Within r2SCAN+rVV10, one CO molecule in non-crystalline GeS$_{2}$ (bottleneck geometry for a single cell: centre to nearest atom of the empty glass 2.21 Å, shortest guest–glass separation C···S 2.79 Å) (remark: not checked against measurements; a learned potential made the glass) is found to have an overall permeation barrier along the optimal minimum-energy path (MEP) through the glass, referenced to the isolated gas species of 0.52 eV, a diffusion barrier (highest point on the lowest-barrier path through the glass, relative to the lowest-energy site) of 0.83 eV and a ZPE correction to the activation energy of permeation of 0.04 eV.
Within ωB97M-V/SMD//B3LYP-D4 with 12 explicit outer waters, aqueous [WO2(H2SiO4)(H3SiO4)(OH)(H2O)]²⁻ (octahedral, singlet, ligand bound by 2 O, protonated at O ×5; ligand, in any protonation state: silicate) is found to have a combined IAO charge of all outer-sphere H2O molecules of -0.40 e.
Within r2SCAN ΔSCF on r2SCAN+rVV10 geometries, a surface Cu atom (bonded to 9 Cu, and to I of the adsorbate; level with the adsorbate-free surface's top heavy atom; one of 8 alike) beside reacted InI3 (split into In (on Cu) and 3 × I (on Cu)) on uncovered (111) face of copper (surface concentration Γ = 1.14 nm⁻²) (remark: its lab check passed, but had no case like this; other products may be lower) is found to have a Cu 2p3/2 BE (vs. E$_{F}$, one-point calibration to experiment) of 932.70 eV, an E$_{B}$(Cu 2p3/2) − E$_{B}$(substrate Cu 2p3/2) of -0.11 eV, an initial-state part of BE(Cu 2p3/2) − BE(substrate Cu 2p3/2) of -0.25 eV and a relaxation contribution to the Cu 2p3/2 chemical shift with respect to the substrate peak of 0.14 eV.
polar o-HfO$_{2}$ with 6.25% of the cations replaced by Ti (coherent with the (001) plane of the polar phase at +2% biaxial strain, in its own most stable orientation, one SQS supercell (Hf$_{30}$Ti$_{2}$O$_{64}$)) was studied in r2SCAN+rVV10, where its ECN of Ti equals 5.5, its average bond distance of Ti to its bonded neighbors equals 1.989 angstrom, its ECN of Hf equals 6.6, its average bond distance of Hf to its bonded neighbors equals 2.134 angstrom, its ECN of O equals 3.3 and its average bond distance of O to its bonded neighbors equals 2.123 angstrom.
F on O's site next to Sr on Hf's site in HfZrO4 (Pc) (an ordered alloy, in its lowest form at each charge) was studied in DFT (r2SCAN) (remark: unreliable, as a carrier is only weakly bound; not checked against measurements), where its lowest eigenvalue of the elastic dipole tensor in charge state -3, with the Fermi level at the VBM (positive for lattice expansion) equals 11.8 eV, its middle principal elastic dipole moment at charge -3, Fermi level at VBM (sign convention: positive expands the crystal) equals 18.3 eV and its largest elastic dipole eigenvalue at charge -3, Fermi energy at the valence-band maximum (positive if the lattice expands) equals 36.4 eV.
The Si$_{\mathrm{Ga}}$–N$_{\mathrm{P}}$ pair in zinc-blende gallium phosphide (F$\bar{4}$3m) (charge -1, atom: Ga with 1 N at 1.95 Å and 3 P at 2.35 to 2.42 Å, 2.0 Å from the defect) was studied in PBEsol ΔSCF on r2SCAN geometries (remark: such values missed their lab check, which had only other elements; one k-point can split like atoms by about 0.3 eV), where its Ga 2p core-level shift relative to the perfect crystal equals -0.21 eV.
Within rev-vdW-DF2, SiH$_{2}$Br$_{2}$(ads) → SiHBr$_{2}$(ads) + H(ads) on tetragonal MoSi$_{2}$(110) (Mo/Si termination) (remark: not checked against measurements) is found to have a Δ$_{r}$E for separately adsorbed species of -0.05 eV.
Within optB86b-vdW on r2SCAN geometries, scandium diffusion by exchange with a vacancy in zirconium nitride (Fm$\bar{3}$m) (substituting for Zr, as a complex with a vacant Zr site) (remark: the same calculation in r2SCAN missed its lab check) is found to have an activation energy of diffusion at a fixed vacancy concentration of 4.45 eV.
An O atom (bonded to 3 In; 3.79 Å from the defect) at interstitial H (charge -1; as a hydroxyl; nearest metals In at 2.7 Å, In at 2.7 Å, In at 2.7 Å, In at 2.8 Å and Ga at 3.1 Å) in amorphous phase of In-Ga-Zn-O with 3:1:1 cation stoichiometry was studied in LAK on r2SCAN geometries (remark: such values missed their lab check; a learned potential made the glass; metals trap two of the electrons, and in HSE06 such forms are almost never as stable as charge +1; includes a lasting rearrangement of the glass), where its C_Q (e²qQ/h) of ¹⁷O equals 5.52 MHz.
An O atom (neighbours Ga at 1.82 Å (which has 4 O), Ga at 1.90 Å (5 O), Ga at 1.96 Å (5 O); 2.24 Å from the defect) at an O vacancy holding one H (charge +1; as H on metal; the missing O was bonded to 1 In and 3 Ga; nearest metals Ga at 1.9 Å, Ga at 2.1 Å, Ga at 2.5 Å, In at 2.5 Å and Ga at 3.2 Å) in amorphous phase of In-Ga-Zn-O with 1:4:1 cation stoichiometry was studied in HSE06 on r2SCAN geometries (remark: such values missed their lab check; a learned potential made the glass), where its C_Q (e²qQ/h) of ¹⁷O equals 4.82 MHz and its asymmetry η$_{Q}$ of the quadrupole coupling tensor equals 0.49.
Within r2SCAN+rVV10, the band of the O-H stretch of hydrogen-bonded OH bonded to two Hf (one mode per cell) at the reacting site after the step O-H* + O-MoO2Cl* → (O)2MoO2* + HCl (earlier: MoO2Cl2 binds at O-H and loses Cl as HCl) on HfO$_{2}$(001) (monoclinic, hydroxylated, 7.6 bridging OH/nm²) (computational cell 1.1 nm² in area) (remark: not checked against measurements; the product may have lower forms) is found to have an out-of-plane IR intensity per cell of 4.5 km/mol.
Within LAK on r2SCAN geometries, an In atom (bonded to 5 O; 2.56 Å from the defect) at interstitial H (charge +1; as a hydroxyl; nearest metals In at 2.5 Å, In at 2.6 Å, In at 2.7 Å, Ga at 2.7 Å and Zn at 3.0 Å) in amorphous phase of In-Ga-Zn-O with 5:1:6 cation stoichiometry (remark: such values missed their lab check, which had only other elements; a learned potential made the glass) is found to have a C_Q (e²qQ/h) of ¹¹⁵In of 166 MHz.
Within PBEsol on r2SCAN geometries, silver diffusion by exchange with a vacancy in niobium nitride (P$\bar{6}$m2) (substituting for N, as a complex with a vacant N site) (remark: not checked against measurements; the host rearranges differently round the pair and the lone vacancy) is found to have an impurity–vacancy binding energy (positive if attractive) of 0.81 eV.
Within r2SCAN+rVV10, TiI₄ adsorbate on Si(111) with a complete Si–H termination layer (coverage 0.87 per nm², intact) is found to have a shortest nonbonded distance from I of the adsorbed species to H of the substrate surface of 3.26 angstrom and a largest change in d(I–Ti) from the free to the adsorbed molecule of 0.001 angstrom.
Within PBEsol on HSE06 geometries, the Be$_{\mathrm{Si}}$–Al$_{\mathrm{Si}}$ pair in 4H-silicon carbide (P6$_{3}$mc) (4H polytype, charge -1, spin 1, on the hexagonal site of Si and the hexagonal site of Si, about C1 symmetry, nucleus: Si with 4 C at 1.86 to 1.90 Å, 1.86 Å from the atom with the most spin) (remark: the ground state is unsure; the isotropic part lacks core polarization) is found to have an A$_{iso}$(²⁹Si) of 7.61 MHz and an A$_{dip}$(²⁹Si) (A∥ = A$_{iso}$ + 2A_dip) of -0.52 MHz.
a freestanding Hf$_{0.5}$Zr$_{0.5}$O$_{2}$ membrane with (111) faces and 6 cation layers, derived from the polar oIII polymorph (Pca2_1) (polar axis c, Hf and Zr in alternate planes, with 1 × (OH⁻ added on the positive face and H⁺ added on the negative face), doped with 2 Y for Hf and 1 O vacancy per 45 Å² cell, dopants in the middle layers) was studied in PBEsol on r2SCAN+rVV10 geometries (remark: not checked against measurements; the doped film is only metastable), where its solution energy relative to bixbyite Y$_{2}$O$_{3}$ and monoclinic HfO$_{2}$ equals 0.283 eV per Y.
Within rev-vdW-DF2, an ordered monolayer of the phosphonic acid C4H11O3P (R-PO(OH)2 → RPO3* + H2, R = butyl) on clean Ag(111) single-crystal surface (coverage 3.47 molecules nm⁻², 1 per surface cell) (remark: this kind of calculation missed its lab check; such tilts were far too large) is found to have an inclination of the molecular tails to the surface normal of 44 °.
Mg on Ti's site next to interstitial H in tetragonal SrTiO3 (I4/mcm) (charge 0, spin 1/2, about C1 symmetry, nucleus: H with 1 O at 0.97 Å, 1 Mg at 2.00 Å and 2 Sr at 2.43 to 2.44 Å, part of the defect, 2.69 Å from the atom with the most spin) was studied in r2SCAN on HSE06 geometries (remark: this charge is never the stable one; some of the distortion may be the host's own), where its isotropic hyperfine constant a of the ¹H nucleus equals 0.14 MHz, its electron–nuclear dipolar coupling A$_{dip}$ of ¹H (A∥ = A$_{iso}$ + 2A_dip) equals 2.26 MHz and its spin-up minus spin-down electron count in the atom's Voronoi cell equals -0.001 electrons.
A surface Ta atom (bonded to 5 N, and to Si of the adsorbate; 0.6 Å below the adsorbate-free surface's top heavy atom) beside intact adsorbed Si2Cl6 on distorted form of the adsorbate-free c-TaN(100) surface (surface concentration Γ = 0.65 nm⁻²) was studied in RPBE ΔSCF on r2SCAN+rVV10 geometries (remark: its lab check passed, but had no case like this; the thin slab distorts; the surface is metastable, as it has a lower form; partly dissociated, with a bond stretched by over 18%; the slab is probably too thin, so it may be 0.4 eV off), where its E$_{B}$(Ta 4f7/2) − E$_{B}$(substrate Ta 4f7/2) equals -0.28 eV.
Zn and Hf co-doped wurtzite AlN (16.7% and 16.7% of cation sites, respectively) (film orientation (0001), biaxial strain -1%, one Al$_{32}$Zn$_{8}$Hf$_{8}$N$_{48}$ SQS, switching path: uniform, via layered hexagonal) was studied in r2SCAN+rVV10 (remark: not checked against measurements), where its ferroelectric switching barrier equals 383.6 meV per formula unit, its energy offset of the reversed-polarization state from the starting state, without dopant migration equals -8.2 meV per formula unit and its P$_{sp}$ (half the switching charge along c) equals 126.2 μC/cm².
Within LAK on r2SCAN geometries, a Zn atom (bonded to 4 O; 3.64 Å from the defect) at an O vacancy with one H 2.1 Å away (charge -1; as H on metal; the missing O was bonded to 3 In and 1 Zn; the metals nearest to the vacant site are Zn at 1.7 Å, In at 1.7 Å, In at 2.1 Å, In at 2.6 Å and Zn at 3.6 Å) in amorphous In-Ga-Zn oxide (In:Ga:Zn = 2:1:2) (remark: such values missed their lab check; a learned potential made the glass; it may ionize in a larger cell; metals trap two of the electrons, and in HSE06 such forms are almost never as stable as charge +1) is found to have a ⁶⁷Zn C_Q of 18.6 MHz.
the SiCl$_{2}$F$_{2}$ adsorbate on the Si termination of HfSi(210) (axis convention b < c < a) was studied in rev-vdW-DF2, where its minimum bond length from adsorbed-species chlorine to surface hafnium equals 2.83 angstrom, its F–Si bond distance in the adsorbate equals 1.58 angstrom and its longest Si-Cl bond length in the adsorbate equals 2.06 angstrom.
An O atom (bonded to 3 In and 1 Ga at 1.85 to 2.43 Å) in amorphous phase of In-Ga-Zn-O with 3:2:1 cation stoichiometry (defect-free, melt-quenched sample 6) was studied in r2SCAN with semicore states (remark: such values missed their lab check; a learned potential made the glass), where its C_Q (e²qQ/h) of ¹⁷O equals -2.81 MHz.
Within DD-PBE0 on HSE06 geometries, the Zr$_{\mathrm{Al}}$–Be$_{\mathrm{Al}}$ pair in wurtzite aluminum nitride (charge +1, spin 1/2, about C1 symmetry, nucleus: Zr with 5 N at 2.02 to 2.90 Å, part of the defect, 3.79 Å from the atom with the most spin) is found to have a spin-up minus spin-down electron count in the atom's Voronoi cell of -0.001 electrons.